DFT results

1. Nb2ZnC (P63/mmc, no. 194): PET-OMat-S (machine-learned potential) ΔE_f -0.4 eV/atom
2. HfW2N2 (Immm, no. 71): PBEsol ΔE_f -0.7 eV/atom
3. Cd2Al (P-62m, no. 189): r²SCAN ΔE_f 0.2 eV/atom
4. Sc3Sb2 (R-3m, no. 166): PBEsol ΔE_f -0.7 eV/atom
5. TiZrZn2 (Fm-3m, no. 225): SOGGA ΔE_f -0.2 eV/atom
6. Hf2MoCu (P4/mmm, no. 123): TM ΔE_f -0.1 eV/atom
7. Ba2Ca2SiGeS8 (Pm): r2SCAN+rVV10 (remark: doubtful: it includes the strain energy of another functional's geometry) ΔE_f -1.8 eV/atom
8. La2Pd2O5 (P42/m, no. 84): SevenNet-0 (machine-learned potential) ΔE_f -2.2 eV/atom
9. PtIrNi2Al4 (Pmm2, no. 25): MS2 ΔE_f -0.8 eV/atom
10. CsYTe2 (P63/mmc): LDA ΔE_f -1.4 eV/atom
11. Zn4Se2STe (Pm): r²SCAN (remark: doubtful: it includes the strain energy of another functional's geometry) ΔE_f -0.6 eV/atom
12. CsKSbH (P3m1, no. 156): rSCAN (remark: doubtful: it includes the strain energy of another functional's geometry) ΔE_f -0.4 eV/atom